HSE06 run on AgSiY₂ [Amm2] finished: density of states within about 0.2 eV of the Fermi level = 0.482 states/eV per atom, mean Fermi velocity = 3.399 10⁵ m/s, shear modulus (Hill average) = 46.63 GPa, Young's modulus (Hill average) = 116.0 GPa, Poisson's ratio (Hill average) = 0.244, longitudinal speed of sound in a polycrystal = 5.030 km/s
optB88-vdW run on BiInO₂ [P6₃/mmc] finished: density of states within about 0.2 eV of the Fermi level = 0.145 states/eV per atom